Computed values

1. CoLuH3(100) slab (space group Cmcm, No. 63), 7.1 Å film: DFT (PBEsol) surface energy σ 1.73 J/m2
2. AgCo5Ti4(110) slab (space group P4/mmm, No. 123), 4.2 Å film: BEEF-vdW (remark: doubtful: it includes the strain energy of another functional's geometry) surface energy σ 1.80 J/m2
3. Y5GeTe4(001) slab (space group I4/m, No. 87), 9.0 Å film: hybrid DFT (HSE06) (remark: doubtful: it includes the strain energy of another functional's geometry) surface energy σ 0.47 J/m2
4. IrFe5(101) slab (space group P4/mmm, No. 123), 8.0 Å film: optB88-vdW (remark: doubtful: it includes the strain energy of another functional's geometry) surface energy σ 2.97 J/m2